First-principles data

Task: estimate the r2SCAN+rVV10//rev-vdW-DF2 result for the reaction Al(dmap)I* → AlI* + dmap* on Al-terminated θ-CuAl2(001) (dmap: 1-dimethylamino-2-propoxide) (remark: this method puts whole depositions too far uphill).
Answer: reaction energy (each species adsorbed separately) 0.24 eV

Q: What does r2SCAN+rVV10 give for the reaction HfCl4 → HfCl3* + Cl* at a full inhibitor layer of 1-hexyne (bound by BuCCH → C6H9* + ½ H2; 6.3 per nm²), less one molecule per cell, on bare ruthenium(0001) (1.57 nm² cell) (remark: not checked against measurements)?
A: The reaction energy (from the separated reactants to the adsorbed products) is 0.72 eV.

Q: What does r2SCAN+rVV10//rev-vdW-DF2 give for Mo(CO)2(a) → Mo(CO)(a) + CO(a) on nitrogen-precovered molybdenum (110) at 10.7 N nm⁻² (1.12 nm² cell) (remark: this method puts whole depositions too far uphill; the surface itself rearranges; the layer has a lower arrangement that the search missed)?
A: The reaction energy (each species adsorbed separately) is -0.30 eV.

Task: estimate the optB88-vdW//rev-vdW-DF2 result for *CH3CH → *CH3C + *H on the N/Ti-terminated TiN(100) facet (remark: not checked against measurements).
Answer: reaction energy (each species adsorbed separately) 0.74 eV

Task: estimate the optB88-vdW//rev-vdW-DF2 result for CH3CH(CH3)O(a) → CH3C(CH3)O(a) + H(a) on the W(110) facet (remark: not checked against measurements).
Answer: reaction energy (each species adsorbed separately) -0.04 eV

Task: estimate the r2SCAN+rVV10 result for the reaction Si-O + H2 → Si-H + H-O of one molecule with one Si-O bond in a-SiO2 (at one 1.63 Å bond picked as typical, with the attacked Si bonded to 4 O, and the leaving O to 2 Si at an angle of 128° to the bond) (remark: this method missed its lab check on reaction energies; a learned potential made the glass).
Answer: reaction energy (from the free gas and the empty glass, negative if favourable) 1.61 eV

Task: estimate the rev-vdW-DF2 result for loss of one F atom from adsorbed AlH(CH3)2F to the surface, forming AlH(CH3)2* and F*, on Al-terminated RuAl(100) (remark: this method puts whole depositions too far uphill).
Answer: reaction energy (each species adsorbed separately) 0.28 eV

Q: What does RPBE//rev-vdW-DF2 give for the SiCl2N(CH3)2* → N(CH3)2* + SiCl2* step on the Si-terminated PtSi(011) surface, indexed with b < a < c (remark: not checked against measurements)?
A: The reaction energy (each species adsorbed separately) is -0.05 eV.

Task: estimate the r2SCAN+rVV10//rev-vdW-DF2 result for the surface reaction of acac ligands with adsorbed CH3OH to adsorbed Hacac and CH3O on Ir(211) (Hacac: acetylacetone (enol), acac: acetylacetonate) (remark: not checked against measurements).
Answer: reaction energy (each species adsorbed separately) -0.21 eV

Q: What does r2SCAN+rVV10//rev-vdW-DF2 give for the dissociation step *CCCC → *CCC + *C on the Si-terminated (111) facet of CoSi2 (remark: not checked against measurements; the surface itself rearranges)?
A: The reaction energy (each species adsorbed separately) is 1.45 eV.

Q: What does optB88-vdW//r2SCAN+rVV10 give for the reaction HfCl4 → HfCl3* + Cl* at a full inhibitor layer of HCOOH (bound by HCOOH + OH* → CHO2* + H2O; 6.7 per nm²), less one molecule per cell, on amorphous HfO2 with 6.7 OH/nm² (1.19 nm² cell) (remark: not checked against measurements; one patch of a glass that a learned potential made; other bonds change too)?
A: The reaction energy (from the separated reactants to the adsorbed products) is -1.60 eV.

Q: What does RPBE//r2SCAN+rVV10 give for the ligand transfer F* + Zn(CH3)2 → CH3* + ZnF(CH3), which hands CH3 to a top Al atom (originally bonded to 3 O and 3 F) on fluorinated α-Al2O3 (0001) surface with an F coverage of 15.3 nm⁻² (1.37 nm² cell) (remark: not checked against measurements; a surface atom is also pulled from its site; the product has a lower form)?
A: The reaction energy (from the separated reactants to the separated products) is 2.21 eV and the desorption energy of the gaseous product is 0.68 eV.

Q: What does RPBE//rev-vdW-DF2 give for the reaction SiO* → O* + Si* on Rh(111) (remark: not checked against measurements)?
A: The reaction energy (each species adsorbed separately) is 0.69 eV.

Q: What does rev-vdW-DF2 give for cyclo[CCCHCHCH]* to CCHCHCHC* over Si-terminated NiSi2(111) (remark: not checked against measurements; the surface itself rearranges)?
A: The reaction energy (each species adsorbed separately) is 1.21 eV.

Task: estimate the r2SCAN+rVV10 result for the etch step *Pt + *Br → PtBr(g) (the Pt is an adatom, and takes Br from the terrace) on Pt(111) with 0.9 Br/nm² on the terrace (1.07 nm² cell) (remark: not checked against measurements; another form of the site takes a further ligand with no barrier; its electronic state is in doubt).
Answer: reaction energy (to the adsorbed products, before desorption) -0.32 eV

Q: What does RPBE//rev-vdW-DF2 give for the reaction Ti(CH3CH(CH2)CH3)F3* + H* → TiF3* + CH3CH(CH3)CH3* on Al-terminated Al3Ti(110) (remark: this method puts whole depositions too far uphill)?
A: The reaction energy (each species adsorbed separately) is -0.49 eV.

Q: What does r2SCAN+rVV10//rev-vdW-DF2 give for Al(N(CH3)2)3(ad) + TiCl4(ad) → Al(N(CH3)2)3Cl(ad) + TiCl3(ad) on γ-TiAl(110) (Al-terminated) (remark: this method puts whole depositions too far uphill; the energy of spin polarization is rev-vdW-DF2's; the slab's lower magnetic state isn't used)?
A: The reaction energy (each species adsorbed separately) is 0.41 eV.

Task: estimate the rev-vdW-DF2 result for the reaction SiClN(CH3)2* → SiN(CH3)2* + Cl* on Si-terminated Mo3Si(110) (remark: not checked against measurements).
Answer: reaction energy (each species adsorbed separately) 0.28 eV

Q: What does RPBE//rev-vdW-DF2 give for *SiClN(CH3)2 → *SiN(CH3)2 + *Cl on the Co/Si-terminated CoSi(100) facet (remark: not checked against measurements)?
A: The reaction energy (each species adsorbed separately) is 0.37 eV.

Task: estimate the RPBE//rev-vdW-DF2 result for the reaction C2H2* → CHC* + H* on Al/Ni-terminated NiAl(110) precovered with 12.8 Al per nm² (0.94 nm² cell) (remark: not checked against measurements; an adsorbed state may be short-lived).
Answer: reaction energy (each species adsorbed separately) 0.99 eV

Task: estimate the r2SCAN on r2SCAN+rVV10 geometries result for the reaction Si-C + CH3OH → Si-OCH3 + H-C of one molecule with one Si-C bond in amorphous hydrogenated silicon carbonitride (a-SiCN:H) containing 39 at.% hydrogen (Si36N22C28H54 model) (at one 1.92 Å bond picked for a low transition state, with the attacked Si bonded to 2 N and 2 C, and the leaving C to 1 H and 3 Si at angles of 93°, 102° and 146° to the bond) (remark: the same calculation in r2SCAN+rVV10 missed its lab check on reaction energies; the glass is a bond-switching model).
Answer: reaction energy (from the free gas and the empty glass, negative if favourable) -0.77 eV

Task: estimate the rev-vdW-DF2 on r2SCAN+rVV10 geometries result for the reaction Si-O + HF → Si-F + H-O of one molecule with one Si-O bond in a-Si4O5N2 (at one 1.61 Å bond picked as typical, with the attacked Si bonded to 2 O and 2 N, and the leaving O to 2 Si at an angle of 167° to the bond) (remark: the same calculation in r2SCAN+rVV10 missed its lab check on reaction energies; a learned potential made the glass).
Answer: reaction energy (from the free gas and the empty glass, negative if favourable) 0.25 eV

Task: estimate the r2SCAN+rVV10 result for the reaction Si-H* + HfCp2Cl2 → Si-Cl* + HfH(C5H5)2Cl (HfCp2Cl2 = dichlorobis(cyclopentadienyl)hafnium) on Si(100)-2×1:H, with a single H on every dimer atom (1.18 nm² cell) (remark: not checked against measurements).
Answer: reaction energy (from the separated reactants to the adsorbed products) 0.33 eV, reaction energy (from the separated reactants to the separated products) 0.80 eV and desorption energy of the gaseous product 0.46 eV

Task: estimate the r2SCAN+rVV10//rev-vdW-DF2 result for the dissociation of adsorbed Ta(NH3)F5 to adsorbed TaF5 and NH3 on N-terminated ε-TaN(10-11) (remark: this method puts whole depositions too far uphill).
Answer: reaction energy (each species adsorbed separately) -0.53 eV